compound	system	method	Ti-N WBO (bond to leaving group)	IAO charge on the central Ti atom [e]	intrinsic atomic orbital (IAO) charge of the departing nitrogen [e]
second transition state in the aqueous cleavage of the Ti-N bond of TiF3-NH2 (a cluster model of the oxidised surface of a nitride of Ti) by H2O2 (keeping its O-O bond)	3 further explicit waters, etchant at 1 mol/L, a path on which the metal first binds the new group; at this point: 3 H transfers	ωB97M-V/SMD//B3LYP-D4	0.33	1.58	-0.79